DFT results

According to r2SCAN molecular dynamics, one impact of a neutral 50 eV Xe atom on Si(100)-(2×1), with one Cl on each dimer atom (incident along the normal, aimed at a point 0.1 Å from the highest Si atom, on a line that passes 0.75 Å from Cl 1.9 Å above the top and 0.10 Å from Si at the top, slab at 0 K, depths below the host's highest atom, negative above it) (remark: one trajectory, not a mean) has a kinetic energy of the target slab 55.3 fs into the simulation of 25.97 eV, a kinetic energy of the target slab 182.7 fs into the simulation of 9.69 eV, a kinetic energy of the target slab 365.7 fs into the simulation of 9.12 eV, a kinetic energy of the target slab 560.7 fs into the simulation of 9.51 eV and a kinetic energy of the target slab 812.7 fs into the simulation of 7.51 eV.